Simulation summary

WB2 (R-3m) | RPA@r2SCAN | E_f -0.32 eV/atom